Task: estimate the DFT (PBE) result for YFe₂B₂ (space group Fddd).
Answer: bulk elastic modulus 175 GPa